{"compound": "interstitial B at the Si-terminated CoSi2(111)/Ru(0001) coincidence interface", "system": "one solute per 0.86 nm² of interface, lattice-matched at 7:13 surface cells with a 5.2° twist, mismatch strain of 2% and 2% taken up by Ru", "method": "r2SCAN meta-GGA", "remark": "not checked against measurements; an idealized interface, with no sites tried inside the Ru; it's nearly two separate defects in one place; it has slipped into the other material's first layer", "segregation energy from its most stable form, which pushes one Co off its site into an interstice, in bulk CoSi2 (negative if bound) (most stable site) [eV]": -1.12}
{"compound": "interstitial C at the coincidence interface of Si-terminated CoSi2(111) with N-terminated WC-type TaN(0001)", "system": "one solute atom per 0.86 nm², matched at 7:12 surface cells, rotated by 10.9°, TaN strained by -2.2% and -2.2%", "method": "RPBE", "remark": "not checked against measurements; an idealized interface, with no sites tried inside the TaN; it's nearly two separate defects in one place; a lower structure may exist; the clean interface may be only metastable", "segregation energy from its most stable form, which pushes one Co off its site into an interstice, in bulk CoSi2 (negative if bound) (most stable site) [eV]": -2.46}